First-principles data

* MnNi3Ga2 in P-3m1, +1.5% biaxial strain in the (0001) plane: r2SCAN magnetic moment per atom 0.78 μ_B/atom
* YTiAg4 in Cmmm: PBEsol magnetic moment per atom 0.11 μ_B/atom
* MoW2Co in Ama2: MS1 magnetic moment per atom 0.48 μ_B/atom
* Cs2PuCl6 in P-3m1, +2.4% biaxial strain in the (11-20) plane: PBE0 magnetic moment per atom 0.44 μ_B/atom
* GdGa3O6 in C2/m: r2SCAN magnetic moment per atom 0.70 μ_B/atom
* RuCoPbO6 in P312, at 2 GPa: v2-sregTM magnetic moment per atom 0.14 μ_B/atom
* NaMoCl6 in R-3, +1% uniaxial strain along [0001]: sX-LDA magnetic moment per atom 0.12 μ_B/atom
* VZn3 in Cmcm: TM magnetic moment per atom 0.22 μ_B/atom
* FeNi7 in Fm-3m: HSE06 (remark: doubtful: the cell isn't fully relaxed) magnetic moment per atom 1.14 μ_B/atom
* hexagonal iron monogermanide, -3.6% uniaxial strain along [1-100], other dimensions held: rev-vdW-DF2 magnetic moment per atom 0.68 μ_B/atom; vs experiment: unstrained FeGe (B20, P213): saturation moment per atom = 0.5 μB (bulk, field-saturated helimagnet)
* FeRhCu4 in Amm2: HSE06 magnetic moment per atom 0.63 μ_B/atom
* CdV2O4 in Fd-3m: WC (remark: not the ground state) magnetic moment per atom 0.57 μ_B/atom